Computed values

- a free-standing (101) film of 6 cation layers cut from tetragonal (P42/nmc) ZrO2, indexed on a 3.6 × 3.6 × 5.2 Å cell, 1×2 cell, bare, doped with 2 La for Zr and 1 O vacancy per 91 Å² cell, dopants in the outermost cation layer: LDA on r2SCAN+rVV10 geometries (remark: not checked against measurements) solution energy (taking up hexagonal La2O3 and giving off monoclinic ZrO2) -1.369 eV per La, change on doping in the vacuum-level step (face near the dopants minus far face) -0.65 eV
- unsupported (100) nanosheet comprising 6 cationic layers of orthorhombic Pca21-HfO2, polar axis c, 1×2 cell, bare, doped with 1 La for Hf and 1 F for O per 51 Å² cell, dopants in the outermost cation layer: r2SCAN on r2SCAN+rVV10 geometries (remark: not checked against measurements; the doped film is only metastable) solution energy (taking up hexagonal La2O3 and HF and giving off monoclinic HfO2 and H2O) -2.641 eV per La, change on doping in the vacuum-level step (face near the dopants minus far face) -1.02 eV
- a free-standing (110) film of 6 cation layers cut from rutile (P42/mnm) TiO2, 2×1 cell, bare, doped with 1 La for Ti and 1 F for O per 38 Å² cell, dopants in the middle layers: LDA on r2SCAN+rVV10 geometries (remark: not checked against measurements) solution energy (taking up hexagonal La2O3 and HF and giving off rutile TiO2 and H2O) 1.156 eV per La, magnitude of the change on doping in the vacuum-level step 1.50 eV